Simulation summary

According to HSE06, a Co substitutional on Al in wurtzite AlN (charge -1, spin 3/2, about C3v symmetry, nucleus: Al with 4 N at 1.84 to 1.91 Å, 3.06 Å from the atom with the most spin, mean of 3 alike) (remark: the isotropic part lacks core polarization) has a smallest-magnitude principal value of the ²⁷Al hyperfine tensor of 0.56 MHz, an intermediate-magnitude principal value of the ²⁷Al hyperfine tensor of 0.88 MHz and a ²⁷Al principal hyperfine constant A<sub>ii</sub> (largest in magnitude) of 2.69 MHz.